First-principles data

r2SCAN+rVV10 run on BaB2Se6 in Cmce, V_{Se}⁰ finished: change in net spin moment caused by a single vacancy = 0.00 μB
r2SCAN+rVV10 run on sulvanite Cu3NbTe4, V_{Cu}⁰ finished: change in net spin moment caused by a single vacancy = 0.00 μB